Q: What does DFT-HSE06 give for the nitrogen vacancy with added fluorine near the interface between Si$_3$N$_4$ and (001) silicon (at a depth of 3.7 Å in amorphous Si$_3$N$_4$ from interface 1) (remark: one site in one model; not checked against measurements)?
A: The binding energy (positive if bound) relative to a free F atom (charge +1 before and after) is 3.90 eV, the binding energy (positive if bound) relative to a free F atom (charge 0 before and after) is 5.16 eV, the binding energy (positive if bound) relative to a free F atom (Fermi level at the VBM of Si) is 4.95 eV, the binding energy (positive if bound) relative to a free F atom (Fermi level at mid-gap of Si) is 5.12 eV and the binding energy (positive if bound) relative to a free F atom (Fermi level at the CBM of Si) is 4.78 eV.

Q: What does DFT-HSE06 give for a Si dangling bond (backed by two Si and one Ge, a centre of the Pb family) with added F near the interface of SiO$_2$/Si$_{0.5}$Ge$_{0.5}$(001) strained to Si (within Si$_{0.5}$Ge$_{0.5}$, 0.9 Å from interface no. 1) (remark: one site in one model; the site was built around H, so may be tight; a lower structure may be missing; not checked against measurements)?
A: The binding energy (positive if bound) relative to a free F atom (charge 0 before and after) is 5.61 eV, the binding energy (positive if bound) relative to a free F atom (Fermi level at the VBM of Si0.5Ge0.5) is 5.61 eV, the binding energy (positive if bound) relative to a free F atom (Fermi level at mid-gap of Si0.5Ge0.5) is 5.55 eV and the binding energy (positive if bound) relative to a free F atom (Fermi level at the CBM of Si0.5Ge0.5) is 5.18 eV.